Calculated properties

r2SCAN+D3(BJ) gives neutral V_P (site 1 of 5) in In3Ga5P5As3 in Pmm2, no. 25 (32-atom cell, μi = μi(pure element)) a formation energy E_f of 3.05 eV.

r2SCAN+D4 gives neutral V_Te (next to 1 Ga and 2 In) in InGa3Se4Te2 in Cm, no. 8 (30-atom cell, μi = μi(pure element)) a formation energy E_f of 1.70 eV.

DFT (r2SCAN) gives neutral V_S (site 1 of 5) in MgZn5S5Se in P3m1, no. 156 (36-atom cell, μi = μi(pure element)) a formation energy E_f of 4.15 eV.

DFT (LDA) predicts that neutral Li_i in ZrSn3S7Se in P3m1, no. 156 (36-atom cell, μi = μi(pure element)) (remark: doubtful: it includes the strain energy of another functional's geometry) has a formation energy E_f of -1.84 eV.

DFT (r2SCAN) predicts that neutral Se_S in Pb4SSe2Te in P2/m, no. 10 (32-atom cell, μi = μi(pure element)) has a formation energy E_f of -0.10 eV.

MACE-MPA-0 (machine-learned potential) predicts that a neutral Ir-on-V antisite in VIr2Co in P4/mmm (32-atom cell, from the pure elements) has a formation energy E_f of 2.15 eV.

mBEEF predicts that a neutral Si vacancy in SnGe2Si3N8 in R3m (28-atom cell, from the pure elements) (remark: doubtful: it includes the strain energy of another functional's geometry) has a formation energy E_f of 9.88 eV.

DFT (r2SCAN) predicts that a neutral Ru interstitial in K4RuN6O12 in R-3 (46-atom cell, from the pure elements) has a formation energy E_f of 2.02 eV.